Computed values

Q: What does HISS give for N occupying the oxygen site in a-InGaZnO4 cooled from the melt at 3 K/ps (where the host O had bonds of 1.82 Å to Ga, 1.91 Å to Zn and 2.07 Å to In) (remark: a learned potential made the glass; not checked against measurements, and a related check on crystals missed; one site in one model)?
A: The O vacancy filling energy relative to ½N2 (q = 0 empty, q = -1 filled, E_F at the CBM, negative if exothermic) is -0.31 eV and the O vacancy filling energy relative to ½N2 (q = +2 empty, q = -1 filled, E_F at the CBM, negative if exothermic) is -2.66 eV.